DFT results

Q: What does r2SCAN+rVV10 give for the (110) Cr4GeTe8 surface [F-43m, No. 216] (terminated by Te (out of CrTe2), with CrTe (out of CrTe2) and Cr2GeTe4 beneath)?
A: The μ_loc (topmost Cr atoms) is 3.22 μB.

Task: estimate the r2SCAN+U result for the (001) facet of CrNbO4 (chromium niobate) [C2/m, No. 12] (terminated by 2 O, with Cr beneath).
Answer: μ_loc (topmost Cr atoms) 2.35 μB

Q: What does r²SCAN give for the (110) surface of SnV4S8 [F-43m] (ending in S (out of VS) over half a plane of S, V (out of VS), SnV2S4, VS, 2 S, VS and SnV2S4)?
A: The μ_loc (topmost V atoms) is 0.90 μB.

Task: estimate the r2SCAN+rVV10 result for the (111) rock salt americium antimonide surface (terminated by half a plane of Am, with Sb beneath).
Answer: μ_loc (topmost Am atoms) 6.56 μB

Q: What does r²SCAN give for the (101) facet of Yb-Mo-Al compound YbMo2Al4 [I4/mmm, No. 139] (terminated by half a plane of Yb, with Mo beneath)?
A: The μ_loc (topmost Yb atoms) is 0.00 μB.

Task: estimate the r²SCAN result for the (110) facet of Hf-Ti-Bi compound HfTi4Bi4 [I4/m, No. 87] (Bi-terminated, with Ti beneath).
Answer: μ_loc (topmost Ti atoms) 0.91 μB and μ_loc (topmost Hf atoms) 0.31 μB

Q: What does r²SCAN give for the (100) facet of manganese palladium arsenide (MnPd2As) [Fm-3m, No. 225] (terminated by half a plane of MnAs, with 2 Pd beneath)?
A: The μ_loc (topmost Mn atoms) is 4.19 μB.

Q: What does r2SCAN+rVV10 give for the (001) facet of rubidium iron sulfide (Rb4Fe2S5) [P-1, No. 2] (S-terminated, with Rb beneath)?
A: The μ_loc (topmost Fe atoms) is 3.46 μB.

Task: estimate the r²SCAN result for the (111) Heusler Pd2MnSn surface (terminated by half a plane of Mn, with Pd beneath).
Answer: μ_loc (topmost Mn atoms) 4.27 μB

Task: estimate the r²SCAN result for the (10-10) surface of NiPt3 [P63/mmc] (ending in NiPt over 2 Pt).
Answer: μ_loc (topmost Ni atoms) 1.10 μB

Q: What does r2SCAN+rVV10 give for the (111) surface of Cs2TaCl6 [Fm-3m] (ending in Cs over 3 Cl)?
A: The μ_loc (topmost Ta atoms) is 0.56 μB.

Task: estimate the r²SCAN result for the (110) cubic double perovskite NaBa2OsO6 surface (terminated by 2 O, with NaBa2OsO2 beneath).
Answer: μ_loc (topmost Os atoms) 0.29 μB